We ran HISS+SOC on Sc2YH3I6 [Cm, #8] (remark: doubtful: it includes the strain energy of another functional's geometry) and found that its ΔH_mix relative to ScHI2 (R3m) and YHI2 (R3m) is 7.822 meV atom⁻¹.